With r2SCAN+rVV10 with HSE06 band edges, we obtain for Bi on Se's site in alpha-GeSe [Pnma] (in the growth that favours it most, with chemical potentials relative to the elements of -0.42 eV for Bi and -0.45 eV for Se) (remark: not checked against measurements) a formation energy with Fermi level at valence band top (charge +3) of 1.84 eV, a formation energy with Fermi level at valence band top (charge +1) of 1.80 eV, a formation energy with Fermi level at valence band top (charge 0) of 2.09 eV, a formation energy with Fermi level at valence band top (charge -1) of 2.35 eV and a formation energy with Fermi level in mid gap of 1.67 eV. Calculations on a Mn interstitial (Mn_i) in ordered Sc0.125Al0.875N [Cm] (ordered phase of the alloy, optimal growth conditions for incorporation, Mn chemical potential 0 eV relative to its elemental reference) with r2SCAN with HSE06 band edges (remark: a lower state may be missing; not converged with the cell's size; the host itself is unstable; the chemical potentials are unsure; not checked against measurements) yield a formation energy with Fermi level at valence band top (charge -2) of 16.24 eV. With r2SCAN+rVV10 with HSE06 band edges, we obtain for Ca on Sb's site in stibnite Sb2S3 [Pnma] (on the 4c site with 6 S neighbours at a mean 2.84 Å, in the growth that favours it most, with chemical potentials relative to the elements of -4.95 eV for Ca and -0.8 eV for Sb) (remark: a lower state may be missing; not checked against measurements) a formation energy with Fermi level at valence band top (charge +1) of 0.04 eV, a formation energy with Fermi level at valence band top (charge -1) of 1.01 eV and a formation energy with Fermi level in mid gap of 0.09 eV. With HSE06, we obtain for a substitutional Pd impurity at the Sr site (Pd_Sr) in tausonite (SrTiO3) (Δμ_i = 0 for all elements, relative to the elemental phases) (remark: a hybrid suits this metal reservoir poorly; not checked against measurements) a formation energy with Fermi level at valence band top (charge -2) of 12.57 eV. With HSE06, we obtain for an Au interstitial (Au_i) in ordered Ga0.125Al0.875N [Cm] (atomically ordered alloy, each species in equilibrium with its pure elemental phase) (remark: a lower state may be missing; not converged with the cell's size; not checked against measurements) a formation energy with Fermi level at valence band top (charge -1) of 14.26 eV. Calculations on a substitutional Ag impurity at the B site (Ag_B) in zinc-blende BP (growth conditions chosen to minimise the dopant's formation energy, chemical potentials of 0 eV (Ag) and -0.89 eV (B) referenced to the elements) with r2SCAN with HSE06 band edges (remark: not converged with the cell's size; not checked against measurements) yield a formation energy with Fermi level at valence band top (charge +1) of 4.08 eV, a formation energy with Fermi level at valence band top (charge 0) of 4.77 eV, a formation energy with Fermi level at valence band top (charge -1) of 5.99 eV, a formation energy with Fermi level at valence band top (charge -2) of 8.30 eV and a formation energy with Fermi level in mid gap of 4.77 eV. Calculations on a substitutional La impurity at the In site (La_In) in ordered In0.5Al0.5P [P-4m2] (growth conditions chosen to minimise the dopant's formation energy, chemical potentials of -2.87 eV (La) and 0 eV (In) referenced to the elements) with r2SCAN with HSE06 band edges (remark: not checked against measurements) yield a formation energy with Fermi level at valence band top (charge 0) of 2.27 eV and a formation energy with Fermi level in mid gap of 2.27 eV. Calculations on a Pt interstitial (Pt_i) in ordered In0.25Al0.75P [P-43m] (ordered phase of the alloy, optimal growth conditions for incorporation, Pt chemical potential -1.34 eV relative to its elemental reference) with r2SCAN with HSE06 band edges (remark: a lower state may be missing; the defect may not keep this charge in a larger cell; an unsure finite-size correction; not checked against measurements) yield a formation energy with Fermi level at valence band top (charge +3) of 2.64 eV.